With HSE06+SOC, we obtain for electrons in C14H16N14Zn (C2/m) a peak relaxation-time-normalized power factor at 300 K of 5.6 ×10¹⁰ W/(m K² s), a peak relaxation-time-normalized power factor at 600 K of 10 ×10¹⁰ W/(m K² s) and a peak relaxation-time-normalized power factor at 900 K of 12 ×10¹⁰ W/(m K² s).
With DFT-r2SCAN, we obtain for Li2WO3(TeO3) (P21/c) a phonon cutoff frequency of 961 cm^-1, a highest zone-center longitudinal optical phonon frequency of 961 cm^-1, an average phonon frequency ⟨ω⟩ of 378 cm^-1, a T_D derived from the average phonon frequency of 725 K, a maximum phonon gap of 54 cm^-1 and a vibrational energy at 0 K of 70.3 meV atom⁻¹.
Calculations on holes in SrCuScTe2S (Cmcm) with HSE06+SOC yield a peak τ-scaled power factor σS²/τ at 300 K under the constraint abs(S) ≥ 100 μV K⁻¹ of 4.1 ×10¹⁰ W/(m K² s).
With r2SCAN+rVV10, we obtain for Cd4SeS3 (R3m) a hull distance of 7 meV atom⁻¹, an atomisation energy per atom of 2.92 eV atom⁻¹ and a ρ_calc of 5.02 g/cm^3.